| crystal | system | method | highest ν_harm [cm⁻¹] |
|---|---|---|---|
| aqueous [MoO3(C6H5O3)(OH)]²⁻ ion | distorted octahedral, singlet, ligand bound by 1 carbonyl O and 1 phenolic O; ligand, in any protonation state: maltolate | B3LYP-D4/C-PCM with no outer waters | 3816 |
| [Fe(C2H3O2)3(H2O)3] species in an aqueous medium | octahedral, sextet, ligand bound by 3 carboxyl O; ligand, in any protonation state: acetate | B3LYP-D4/C-PCM with no outer waters | 3785 |
| aqueous [Sb(C2H3O2)(OH)5]⁻ | octahedral, singlet, ligand bound by 1 carboxyl O; ligand, in any protonation state: acetate | B3LYP-D4/C-PCM with no outer waters | 3776 |
| [Y(C2H7O7P2)(H2O)6]²⁺ in aqueous solution | square antiprismatic, singlet, ligand bound by 2 phosphoryl O, protonated at alcohol O and phosphoryl O ×3; ligand, in any protonation state: 1-hydroxyethane-1,1-diphosphonate | B3LYP-D4/C-PCM with no outer waters | 3836 |
| [Ca(SO4)(H2O)7] species in an aqueous medium | square antiprismatic, singlet, ligand bound by 1 sulfuryl O; ligand, in any protonation state: sulfate | B3LYP-D4/C-PCM with no outer waters | 3849 |
| [Hf(C5H7O2)2(H2O)4]²⁺ in aqueous solution | square antiprismatic, singlet, ligand bound by 4 carbonyl O; ligand, in any protonation state: acetylacetonate | B3LYP-D4/C-PCM with no outer waters | 3817 |
| Co(H2PO4)2(H2O)4⁺ (aq) | octahedral, singlet, ligand bound by 2 phosphoryl O, protonated at phosphoryl O ×4; ligand, in any protonation state: phosphate | B3LYP-D4/C-PCM with no outer waters | 3772 |
| aqueous [Bi(C6H4O7)(H2O)3]⁻ ion | distorted pentagonal pyramidal, singlet, ligand bound by 1 alcohol O and 2 carboxyl O; ligand, in any protonation state: citrate | B3LYP-D4/C-PCM with no outer waters | 3820 |
| aqueous [Mn(SO4)(OH)(H2O)4]⁻ ion | distorted octahedral, sextet, ligand bound by 1 sulfuryl O; ligand, in any protonation state: sulfate | B3LYP-D4/C-PCM with no outer waters | 3833 |
| [Cu(C5H10NO2S)(H2O)2] species in an aqueous medium | distorted tetrahedral, singlet, ligand bound by 1 amine N and 1 thioether S; ligand, in any protonation state: L-methioninate | B3LYP-D4/C-PCM with no outer waters | 3836 |
| aqueous [Sc(C4H3O6)(H2O)4] | distorted capped trigonal prismatic, singlet, ligand bound by 1 alcohol O and 2 carboxyl O, protonated at alcohol O; ligand, in any protonation state: L-tartrate | B3LYP-D4/C-PCM with no outer waters | 3833 |
| aqueous [Pd(C2O4)2]²⁻ ion | square planar, singlet, ligand bound by 4 carboxyl O; ligand, in any protonation state: oxalate | B3LYP-D4/C-PCM with no outer waters | 1711 |
| aqueous [Zr(H3SiO4)2(OH)3(H2O)]⁻ ion | distorted octahedral, singlet, ligand bound by 2 O, protonated at O ×6; ligand, in any protonation state: silicate | B3LYP-D4/C-PCM with no outer waters | 3859 |
| aqueous [VO(C4H4O6)(H2O)3] | distorted octahedral, doublet, ligand bound by 1 alcohol O and 1 carboxyl O, protonated at alcohol O and carboxyl O; ligand, in any protonation state: L-tartrate | B3LYP-D4/C-PCM with no outer waters | 3813 |
| aqueous [Cu(C4H4O5)(H2O)3]⁻ | roughly seesaw, singlet, ligand bound by 1 carboxyl O, protonated at alcohol O; ligand, in any protonation state: L-malate | B3LYP-D4/C-PCM with no outer waters | 3822 |
| aqueous [Ge(C3H2O4)2(OH)(H2O)]⁻ ion | octahedral, singlet, ligand bound by 4 carboxyl O; ligand, in any protonation state: malonate | B3LYP-D4/C-PCM with no outer waters | 3798 |